Computed values

PET-OMAD-S (machine-learned potential) predicts that HfTa2Si2C5 [R3m] (remark: without LO-TO splitting) has a highest phonon wavenumber at q = 0 (without LO–TO splitting) of 824 cm⁻¹.
DFT (PBEsol) predicts that MnPtCoGe [F-43m] (remark: without LO-TO splitting) has a highest phonon wavenumber at q = 0 (without LO–TO splitting) of 232 cm⁻¹.
DFT (PBEsol) gives Rh7Zn [Fm-3m] (remark: without LO-TO splitting) a highest phonon wavenumber at q = 0 (without LO–TO splitting) of 264 cm⁻¹.
DFT (r2SCAN) predicts that HfZrTi2Mn2Ru2 [P-4m2] (remark: doubtful; without LO-TO splitting) has a highest phonon wavenumber at q = 0 (without LO–TO splitting) of 252 cm⁻¹.
SevenNet-0 (machine-learned potential) gives CsScTe2 [P63/mmc] (remark: without LO-TO splitting) a highest phonon wavenumber at q = 0 (without LO–TO splitting) of 190 cm⁻¹.
SevenNet-0 (machine-learned potential) predicts that Fe6In2SnSb [P-6m2] (remark: without LO-TO splitting) has a highest phonon wavenumber at q = 0 (without LO–TO splitting) of 242 cm⁻¹.
DFT (r2SCAN) gives B2 CuZn (remark: without LO-TO splitting) a highest phonon wavenumber at q = 0 (without LO–TO splitting) of 206 cm⁻¹.
MACE-MPA-0 (machine-learned potential) gives CrNi2Ga [Pm-3m] (remark: not the ground state; without LO-TO splitting) a highest phonon wavenumber at q = 0 (without LO–TO splitting) of 246 cm⁻¹.